DFT results

We ran RPBE//r2SCAN+rVV10 on the etch step (*Ge)2(*GeH)Ge(SH) + H2O(g) + H2O(g) → (*Ge)(*GeH)Ge(OH)(SH) + *GeH + H2O(g) (H2O breaking the Ge-Ge back bond, with a second H2O as the proton's relay) on germanium (100)-(2×1) whose dimers each hold one SH and one hydrogen, with all SH on the same side of the row (at the site Ge, initially S at 2.26 Å and Ge at 2.45, 2.46, 2.50 Å, surface cell of 1.28 nm²) (remark: not checked against measurements) and found that its E$_{ads}$ of both molecules together before reaction (negative if bound) is -0.14 eV, its E$_{rxn}$, isolated reactants to isolated products is 1.20 eV, its energy of the separated products relative to the separated reactants, at the most favourable site found is 1.08 eV and its energy of reaction from the isolated reactants to the adsorbed products, without desorption is 1.19 eV. When the reaction O-H* + Si2Cl6 + NMe3 → O-Si(SiCl3)Cl2* + NMe3·HCl (first ligand exchange; SiCl3 = trichlorosilyl) on (101)-oriented alpha-cristobalite SiO$_2$ with a silanol number of 4.9 OH/nm2 (all single silanols) (1.63 nm² supercell) is calculated with rev-vdW-DF2//r2SCAN+rVV10 (remark: not checked against measurements), the co-adsorption energy, both molecules, before reaction (negative = bound) is -1.44 eV and the final-state energy with the by-product desorbed, referenced to the isolated reactants (best site found) is -1.30 eV.